{"compound": "AsBaSb", "space_group": "Amm2", "method": "r2SCAN+rVV10", "magnitude of CQ(As) [MHz]": 198, "highest nuclear quadrupole resonance frequency of arsenic [MHz]": 103}
{"compound": "S₈SnTl₃U₃", "space_group": "R3̄m", "method": "DFT-HSE06", "computed min. direct gap [eV]": 0.89}
{"compound": "Cl₄Cs₂F₂Te", "space_group": "I4/mmm", "method": "r2SCAN+rVV10", "valence-band separation Ev1 − Ev2 [eV]": 1.72}
{"compound": "AgGa₅Sr₂", "space_group": "Cmcm", "method": "DFT-r2SCAN", "Vzz at the Ag nucleus [×10²¹ V/m²]": 14.3, "quadrupole asymmetry parameter for silver": 0.23}
{"compound": "AuF₆O₃Ru₂", "space_group": "Cm", "method": "DFT-r2SCAN", "density of states effective mass for electrons [m_0]": 1.1, "effective density of states in the conduction band at room temperature [cm^-3]": 3e+19, "splitting between the lowest CB and the next like-spin CB [eV]": 0.56, "opposite-spin CB edge relative to the overall CB minimum [eV]": 0.45, "hole effective mass [m_0]": 2.3, "density-of-states mass md* for holes [m_0]": 2.6}
{"compound": "GeI₂La₂", "space_group": "P3̄m1", "method": "r2SCAN+rVV10", "C11 [GPa]": 59.2, "C12 [GPa]": 18.3, "C13 [GPa]": 11.9, "C33 [GPa]": 30.2, "C44 [GPa]": 8.1, "C14 [GPa]": -0.8}
{"compound": "Ba₃O₉OsY₂", "space_group": "P3̄m1", "method": "DFT-HSE06", "computed band gap Eg [eV]": 0.9}
{"compound": "SrPdWO6", "space_group": "P312", "method": "DFT-HSE06", "computed band gap Eg [eV]": 3.2}
{"compound": "GdO₁₆P₄Y₃", "space_group": "Cm", "method": "DFT-r2SCAN", "bulk/shear modulus ratio": 2.35, "longitudinal sound velocity vL [km/s]": 7.10, "transverse acoustic velocity [km/s]": 3.70, "vm [km/s]": 4.14, "Debye characteristic temperature [K]": 537, "glass limit of κ_lat [W m⁻¹ K⁻¹]": 1.5}
{"compound": "EuGeMg", "space_group": "Pnma", "method": "DFT-r2SCAN", "ωp [eV]": 1.19, "RMS Fermi velocity [×10⁵ m/s]": 1.84, "electrical resistivity times electron MFP [×10⁻¹⁶ Ω m²]": 68.5, "ħω_p,min [eV]": 1.02, "highest plasma frequency ωp in any direction [eV]": 1.46, "ρ × λ (best axis) [×10⁻¹⁶ Ω m²]": 46.3}
{"compound": "AuPd₄Sc", "space_group": "Cmmm", "method": "DFT-r2SCAN", "C11 [GPa]": 215, "C12 [GPa]": 144, "C13 [GPa]": 128, "C22 [GPa]": 215, "C23 [GPa]": 135, "C33 [GPa]": 221}
{"compound": "AuPd₈Sr₃", "space_group": "R3̄m", "method": "DFT-r2SCAN", "dNN(Pd–Pd) [Å]": 2.72, "shortest Pd–Au distance [Å]": 2.77, "shortest Sr–Pd distance [Å]": 3.13}
{"compound": "IrPdSi₂Sr", "space_group": "I4̄m2", "method": "DFT-r2SCAN", "enthalpy of formation [eV per atom]": -0.8}
{"compound": "AsDyPt", "space_group": "P6₃/mmc", "method": "DFT-r2SCAN", "Dy 5d partial density of states at the Fermi level per eV per Dy atom": 0.34, "Pt 5d partial density of states at the Fermi level per eV per Pt atom": 0.081, "As 4s partial density of states at the Fermi level per eV per As atom": 0.010, "As 4p partial density of states at the Fermi level per eV per As atom": 0.092}
{"compound": "AgPd₂Zn₅", "space_group": "I4/mmm", "method": "DFT-r2SCAN", "real relative permittivity (n² − k²) at 633 nm": -16, "ε2 at 633 nm": 6.5}
{"compound": "Hf₂S₃", "space_group": "Cc", "method": "DFT-r2SCAN", "Hf 5d partial density of states at the Fermi level per eV per Hf atom": 0.84, "S 3p partial density of states at the Fermi level per eV per S atom": 0.099}